First-principles data

When NpZrO$_3$ (space group Pmc2$_1$) is calculated with r²SCAN+U, the Bader partial charge averaged over Np sites is 1.97 e, the Bader partial charge averaged over Zr sites is 2.20 e and the Bader partial charge averaged over O sites is -1.39 e.

We ran r²SCAN+rVV10 on ordered Cs$_{0.6}$Li$_{0.4}$I (space group Imm2) and found that its Bader partial charge averaged over Cs sites is 0.82 e, its Bader partial charge averaged over Li sites is 0.89 e and its Bader partial charge averaged over I sites is -0.85 e.

When NdRuSi$_3$ (space group I4mm) is calculated with r2SCAN, the Bader partial charge averaged over Nd sites is 1.57 e, the Bader partial charge averaged over Ru sites is -1.52 e and the Bader partial charge averaged over Si sites is -0.02 e.

We ran r2SCAN on TaPd$_3$Pt$_4$ (space group I4/mmm) and found that its Bader partial charge averaged over Ta sites is 1.87 e, its Bader partial charge averaged over Pd sites is -0.03 e and its Bader partial charge averaged over Pt sites is -0.44 e.

When SrCuIrO$_5$ (space group C2/c) is calculated with r²SCAN+U, the Bader partial charge averaged over Sr sites is 1.66 e, the Bader partial charge averaged over Cu sites is 1.18 e, the Bader partial charge averaged over Ir sites is 2.30 e and the Bader partial charge averaged over O sites is -1.03 e.

We ran r2SCAN on Tm$_2$Pd$_2$In (space group P4/mbm) and found that its Bader partial charge averaged over Tm sites is 1.60 e, its Bader partial charge averaged over Pd sites is -1.37 e and its Bader partial charge averaged over In sites is -0.46 e.

When CeH2CP2O6 (space group C2/m) is calculated with r²SCAN+U, the Bader partial charge averaged over Ce sites is 2.57 e, the Bader partial charge averaged over H sites is 0.12 e, the Bader partial charge averaged over C sites is -1.39 e, the Bader partial charge averaged over P sites is 3.67 e and the Bader partial charge averaged over O sites is -1.46 e.

When C$_8$H$_5$CuN$_2$O$_2$ (space group P2$_1$/c) is calculated with r²SCAN+rVV10, the Bader partial charge averaged over Cu sites is 0.69 e, the Bader partial charge averaged over C sites is 0.34 e, the Bader partial charge averaged over O sites is -1.25 e, the Bader partial charge averaged over N sites is -0.86 e and the Bader partial charge averaged over H sites is 0.16 e.